Calculated properties

Crystal  System  Functional  Remark  Result
amorphous multicomponent oxide with In, Ga and Zn cations in a mole ratio of 3:1:2  In atom (bonded to 5 O and 1 H; to 5 O without the defect; 1.83 Å from the defect) at an O vacancy holding one H (charge -1; as H on metal; the missing O was bonded to 3 In and 1 Zn; nearest metals Zn at 1.7 Å, In at 2.1 Å, In at 2.4 Å, In at 2.5 Å and In at 3.5 Å)  LAK on r²SCAN geometries  such values missed their lab check, which had only other elements; a learned potential made the glass; it may ionize in a larger cell; metals trap two of the electrons, and in HSE06 such forms are almost never as stable as charge +1  C_Q (e²qQ/h) of ¹¹⁵In -197 MHz
InGaZnO₄ (amorphous, low density, 5.24 g/cm³)  In atom (bonded to 5 O at 2.05 to 2.23 Å), sample 3, generated by quenching, no defect introduced  LAK on r²SCAN geometries  such values missed their lab check, which had only other elements; a learned potential made the glass  C_Q (e²qQ/h) of ¹¹⁵In -263 MHz
amorphous multicomponent oxide with In, Ga and Zn cations in a mole ratio of 4:1:1  In atom (with a share of the trapped electrons; neighbours O at 2.11, 2.14, 2.26 and 2.35 Å; H at 2.25 Å; nearest metal In at 2.90 Å; 1.99 Å from the defect) at an O vacancy holding one H (charge -1; as H on metal; the missing O was bonded to 4 In; nearest metals In at 1.8 Å, In at 2.0 Å, In at 2.6 Å, In at 2.8 Å and In at 3.4 Å)  LAK on r²SCAN geometries  such values missed their lab check, which had only other elements; a learned potential made the glass; it may ionize in a larger cell; metals trap two of the electrons, and in HSE06 such forms are almost never as stable as charge +1; the sign means little, as η is near 1  C_Q (e²qQ/h) of ¹¹⁵In 116 MHz; quadrupolar asymmetry parameter η_Q 0.89
amorphous In-Ga-Zn oxide (In:Ga:Zn = 2:2:1)  In atom (with a share of the trapped electrons; neighbours O at 2.13, 2.22 and 2.32 Å; nearest metal In at 2.77 Å; 4.4 Å from the defect) at interstitial H (charge -1; as a hydroxyl; nearest metals In at 2.5 Å, In at 2.7 Å, Ga at 2.8 Å, In at 2.8 Å and In at 2.9 Å)  r²SCAN  such values missed their lab check, which had only other elements; a learned potential made the glass; metals trap two of the electrons, and in HSE06 such forms are almost never as stable as charge +1  C_Q (e²qQ/h) of ¹¹⁵In -326 MHz; quadrupolar asymmetry parameter η_Q 0.45
amorphous In-Ga mixed oxide with a molar In-to-Ga ratio of 1:2  In atom (bonded to 5 O; 3.56 Å from the defect) at an O vacancy holding two H (charge 0; as two H on metals; the missing O was bonded to 4 Ga; nearest metals Ga at 1.6 Å, Ga at 2.1 Å, Ga at 2.3 Å, Ga at 2.3 Å and Ga at 3.2 Å)  HSE06 on r²SCAN geometries  such values missed their lab check, which had only other elements; a learned potential made the glass  C_Q (e²qQ/h) of ¹¹⁵In -278 MHz
amorphous multicomponent oxide with In, Ga and Zn cations in a mole ratio of 10:1:1  In atom (bonded to 4 O; 2.98 Å from the defect) at an O vacancy (charge +2; the missing O was bonded to 3 In; nearest metals In at 2.3 Å, In at 2.5 Å, In at 3.0 Å, In at 3.2 Å and In at 3.5 Å)  LAK on r²SCAN geometries  such values missed their lab check, which had only other elements; a learned potential made the glass; the sign means little, as η is near 1  C_Q (e²qQ/h) of ¹¹⁵In -217 MHz
amorphous multicomponent oxide with In, Ga and Zn cations in a mole ratio of 5:1:3  In atom (bonded to 6 O; 3.84 Å from the defect) at interstitial H (charge -1; as H on metal; nearest metals In at 1.8 Å, Zn at 1.9 Å, In at 2.7 Å, Zn at 2.8 Å and Zn at 3.6 Å)  HSE06 on r²SCAN geometries  such values missed their lab check, which had only other elements; a learned potential made the glass; usually not the lowest form at this charge  C_Q (e²qQ/h) of ¹¹⁵In 260 MHz
amorphous In-Ga-Zn oxide (In:Ga:Zn = 1:1:2)  In atom (bonded to 4 O and 1 H; to 5 O without the defect; 1.90 Å from the defect) at an O vacancy holding one H (charge +1; as H on metal; the missing O was bonded to 1 In and 3 Zn; nearest metals Zn at 1.8 Å, In at 2.1 Å, Zn at 2.3 Å, Zn at 2.5 Å and Zn at 3.6 Å)  r²SCAN  such values missed their lab check, which had only other elements; a learned potential made the glass  C_Q (e²qQ/h) of ¹¹⁵In 171 MHz; quadrupolar asymmetry parameter η_Q 0.83
amorphous multicomponent oxide with In, Ga and Zn cations in a mole ratio of 2:1:3  In atom (bonded to 5 O; 3.08 Å from the defect) (the lower in coupling of 2 such) at an O vacancy holding one H (charge -1; as H on metal; the missing O was bonded to 1 In, 2 Ga and 1 Zn; nearest metals Ga at 1.3 Å, In at 1.7 Å, Zn at 2.7 Å, Ga at 3.1 Å and Zn at 3.3 Å)  HSE06 on r²SCAN geometries  such values missed their lab check, which had only other elements; a learned potential made the glass; metals trap two of the electrons, and in HSE06 such forms are almost never as stable as charge +1  C_Q (e²qQ/h) of ¹¹⁵In -276 MHz
non-crystalline In₂O₃  In atom (bonded to 5 O at 2.02 to 2.60 Å), sample 1, generated by quenching, no defect introduced  r²SCAN with semicore states  such values missed their lab check, which had only other elements; a learned potential made the glass; the sign means little, as η is near 1  C_Q (e²qQ/h) of ¹¹⁵In -334 MHz
amorphous In-Zn mixed oxide with a molar In-to-Zn ratio of 1:3  In atom (bonded to 6 O; 3.08 Å from the defect) at interstitial H (charge -1; as H on metal; nearest metals In at 2.0 Å, In at 2.1 Å, Zn at 2.4 Å, Zn at 2.6 Å and Zn at 2.7 Å)  LAK on r²SCAN geometries  such values missed their lab check, which had only other elements; a learned potential made the glass; usually not the lowest form at this charge  C_Q (e²qQ/h) of ¹¹⁵In -68 MHz
amorphous In-Ga-Zn oxide (In:Ga:Zn = 4:2:3)  In atom (bonded to 5 O at 2.10 to 2.30 Å), defect-free, quenched sample 6  LAK on r²SCAN geometries  such values missed their lab check, which had only other elements; a learned potential made the glass  C_Q (e²qQ/h) of ¹¹⁵In 215 MHz
amorphous In-Ga mixed oxide with a molar In-to-Ga ratio of 3:1  In atom (bonded to 5 O at 2.07 to 2.30 Å), sample 4, generated by quenching, no defect introduced  HSE06 on r²SCAN geometries  such values missed their lab check, which had only other elements; a learned potential made the glass  C_Q (e²qQ/h) of ¹¹⁵In 308 MHz
amorphous In-Zn mixed oxide with a molar In-to-Zn ratio of 1:1  In atom (bonded to 5 O and 1 H; to 6 O without the defect; 2.10 Å from the defect) at an O vacancy holding two H (charge 0; as two H on metals; the missing O was bonded to 2 In and 1 Zn; nearest metals Zn at 1.9 Å, In at 2.0 Å, In at 2.1 Å, In at 3.1 Å and In at 3.4 Å)  HSE06 on r²SCAN geometries  such values missed their lab check, which had only other elements; a learned potential made the glass; includes a lasting rearrangement of the glass; the sign means little, as η is near 1  C_Q (e²qQ/h) of ¹¹⁵In -334 MHz
amorphous In-Zn mixed oxide with a molar In-to-Zn ratio of 5:1  In atom (bonded to 5 O; 2.72 Å from the defect) at interstitial H (charge +1; as a hydroxyl; nearest metals In at 2.5 Å, In at 2.6 Å, In at 2.7 Å, In at 2.9 Å and In at 3.0 Å)  LAK on r²SCAN geometries  such values missed their lab check, which had only other elements; a learned potential made the glass  C_Q (e²qQ/h) of ¹¹⁵In 234 MHz
amorphous multicomponent oxide with In, Ga and Zn cations in a mole ratio of 1:3:2  In atom (bonded to 5 O at 2.09 to 2.23 Å), sample 2, generated by quenching, no defect introduced  HSE06 on r²SCAN geometries  such values missed their lab check, which had only other elements; a learned potential made the glass  C_Q (e²qQ/h) of ¹¹⁵In 252 MHz
amorphous In-Zn oxide (In:Zn = 1:2)  In atom (neighbours O at 2.04, 2.08, 2.19, 2.19 and 2.24 Å; nearest metal Zn at 3.03 Å; 2.77 Å from the defect) at interstitial H (charge +1; as a hydroxyl; nearest metals Zn at 2.5 Å, In at 2.5 Å, In at 2.7 Å, In at 2.7 Å and In at 2.8 Å)  r²SCAN  such values missed their lab check, which had only other elements; a learned potential made the glass  C_Q (e²qQ/h) of ¹¹⁵In -275 MHz; quadrupolar asymmetry parameter η_Q 0.72
amorphous In-Zn oxide (In:Zn = 2:1)  In atom (bonded to 5 O and 1 H; to 5 O without the defect; 2.09 Å from the defect) at interstitial H (charge -1; as H on metal; nearest metals In at 1.9 Å, In at 2.1 Å, In at 3.6 Å, In at 3.7 Å and In at 3.8 Å)  LAK on r²SCAN geometries  such values missed their lab check, which had only other elements; a learned potential made the glass; usually not the lowest form at this charge  C_Q (e²qQ/h) of ¹¹⁵In -134 MHz
amorphous multicomponent oxide with In, Ga and Zn cations in a mole ratio of 2:1:2  In atom (bonded to 5 O; 2.87 Å from the defect) at interstitial H (charge +1; as a hydroxyl; nearest metals In at 2.6 Å, Zn at 2.7 Å, In at 2.7 Å, In at 2.7 Å and In at 2.8 Å)  r²SCAN  such values missed their lab check, which had only other elements; a learned potential made the glass  C_Q (e²qQ/h) of ¹¹⁵In 278 MHz; quadrupolar asymmetry parameter η_Q 0.14
amorphous multicomponent oxide with In, Ga and Zn cations in a mole ratio of 3:1:1  In atom (bonded to 6 O; 2.42 Å from the defect) at interstitial H (charge +1; as a hydroxyl; nearest metals In at 2.4 Å, In at 2.5 Å, In at 2.6 Å, Ga at 3.1 Å and In at 3.1 Å)  LAK on r²SCAN geometries  such values missed their lab check, which had only other elements; a learned potential made the glass; the sign means little, as η is near 1  C_Q (e²qQ/h) of ¹¹⁵In 126 MHz
amorphous In-Ga mixed oxide with a molar In-to-Ga ratio of 2:1  In atom (bonded to 6 O; 2.80 Å from the defect) at interstitial H (charge +1; as a hydroxyl; nearest metals In at 2.5 Å, In at 2.6 Å, Ga at 2.6 Å, In at 2.6 Å and In at 2.7 Å)  LAK on r²SCAN geometries  such values missed their lab check, which had only other elements; a learned potential made the glass  C_Q (e²qQ/h) of ¹¹⁵In 182 MHz
amorphous multicomponent oxide with In, Ga and Zn cations in a mole ratio of 2:1:1  In atom (bonded to 6 O; 3.87 Å from the defect) at an O vacancy holding two H (charge 0; as two H on metals; the missing O was bonded to 2 Ga and 1 Zn; nearest metals Ga at 1.9 Å, Zn at 1.9 Å, Ga at 2.2 Å, Ga at 2.8 Å and In at 3.6 Å)  r²SCAN  such values missed their lab check, which had only other elements; a learned potential made the glass; includes a lasting rearrangement of the glass; the sign means little, as η is near 1  C_Q (e²qQ/h) of ¹¹⁵In 138 MHz; quadrupolar asymmetry parameter η_Q 0.94